First-principles data

RPBE on rescaled r2SCAN geometries gives F migration by the interstitial mechanism in Ti2N (space group P42/mnm) (remark: not checked against measurements) an activation barrier for 3D migration neglecting zero-point vibrational energy of 2.09 eV and a 3D diffusion barrier with r2SCAN zero-point correction of 2.11 eV.

r2SCAN+rVV10 predicts that V_Si in free-standing monolayer MoSi2N4 (remark: such values missed their lab check) has an E(0/−) - E_VBM of 0.17 eV, an E_CBM - E(0/−) of 1.74 eV and a position of the 0/-1 defect transition level relative to E_vac of -5.31 eV.

r2SCAN+rVV10 predicts that the N adatom on H-terminated Si(110), each top Si atom bearing one H (coverage 0.80 per nm², reacted: NH (with H from the surface, on Si)) (remark: not checked against measurements; other products may be lower) has an energy change on reactive adsorption of the gas-phase molecule (negative if exothermic) of -4.41 eV.

B2GP-PLYP-D3(BJ)//ωB97X-D3(BJ) gives the gas-phase ion-pair formation e⁻ + CoCp(OH2) → Co(OH2)⁺ + Cp⁻ + e⁻ (remark: not checked against measurements) a thermodynamic threshold (T = 0 K) of 7.71 eV.

r2SCAN+rVV10//rev-vdW-DF2 gives adsorbed CHC on the Si-terminated (011) surface of MnP-type RhSi (axis convention b < a < c) (remark: the same calculation in rev-vdW-DF2 missed its lab check) a formation energy referenced to gas-phase CH4 and H2 of 3.56 eV.

harmonic transition-state theory on optB88-vdW//rev-vdW-DF2 gives the reaction CH3* → CH2* + H* on Al-terminated θ-CuAl2(001) precovered with 8.2 CH3 per nm² (1.46 nm² cell) (remark: the same calculation in rev-vdW-DF2 missed its lab check on clean surfaces' barriers; the surface itself rearranges; the layer rearranges into a higher form than its reference, and a lower one may exist) a 200 °C forward rate constant, log10(k/s⁻¹) of -3.8, a 300 °C forward rate constant, log10(k/s⁻¹) of -0.8, a 400 °C forward rate constant, log10(k/s⁻¹) of 1.3 and a log10 of the backward rate constant in site⁻¹ s⁻¹ at 300 °C and unit coverages of -1.6.

PBE0-D3(BJ)/SMD//B3LYP-D4 with no outer waters predicts that the aqueous conversion of [Fe(NH3)6]³⁺ (octahedral, doublet) to [Fe(NH3)6]³⁺ (octahedral, sextet) (remark: not checked against measurements) has a ΔG⦵ at 25 °C of -23.1 kJ mol⁻¹.

HSE06 on r2SCAN+rVV10 geometries predicts that AlN in the flat-layer P6_3/mmc-type hexagonal structure (planarity imposed), 33.3% of cation sites occupied by Gd (stress-free, one quasi-random Al32Gd16N48 cell) (remark: not checked against measurements) has a relative energy (wurtzite phase = 0) of 243.1 meV per formula unit.

HSE06 on r2SCAN geometries gives SiO2 (space group P3121, no. 152) (α-quartz structure, in shear on (01-11) along [-12-1-3], other stresses relaxed) (remark: the same calculation in r2SCAN missed its lab check; another distortion may set in much earlier; the indices depend on the axes' setting, which may be turned 180° about c from the usual one) an ideal shear strength τ_max (estimated at the strain where the r2SCAN stress peaks) of 14.9 GPa.

rev-vdW-DF2 predicts that an adlayer of atomic O on Al/Ir-terminated IrAl(110) (1.02 nm² cell) has a work function of the adsorbate-covered surface at 7.8 per nm² of 5.97 eV and a mean net charge per adsorbate from Bader analysis, coverage 7.8 per nm² of -1.41 e.

PBEsol ΔSCF on r2SCAN geometries gives an O atom (bonded to 3 Al at 1.78 to 1.91 Å; 3.7 Å into the amorphous Al2O3 from the electrode's outer plane) in a stack of W(110)/amorphous Al2O3/W(110) with an excess of 6.2 O atoms nm⁻² (remark: atoms' shifts narrowly missed their lab check; one small model of the interface; the stack has a lower, rebuilt form; the shift's zero is unsure by a few tenths of an eV) an O 1s core-electron binding energy shift (ΔCEBE), zeroed at the mean for amorphous Al2O3 lying 3 to 5.5 Å from the metal of -0.46 eV, an O 1s core-level shift in the initial-state approximation with respect to the mean line in the amorphous Al2O3 between 3 and 5.5 Å from the metal of -0.42 eV and a final-state contribution to the O 1s core-level shift relative to the mean line in amorphous Al2O3 3 to 5.5 Å from the metal of -0.04 eV.

transition-state theory on r2SCAN+rVV10 predicts that the reaction Si-N + H2O → Si-OH + H-N of one molecule with one Si-N bond in hydrogenated amorphous silicon nitride (a-SiN:H, 20 at.% H, Si44N62H26 supercell) (at one 1.8 Å bond picked as typical, with the attacked Si bonded to 4 N, and the leaving N to 3 Si at angles of 113° and 140° to the bond) (remark: not checked against measurements; the glass is a bond-switching model; the attacked bond doesn't fully break; includes a lasting rearrangement of the glass; no tunnelling or back reaction) has a reaction rate per bond at 400 °C in equilibrium with a gas reservoir at 1 bar (log10 of the value in s⁻¹) of -9.3 and a reaction rate per bond at 900 °C in equilibrium with a gas reservoir at 1 bar (log10 of the value in s⁻¹) of -3.1.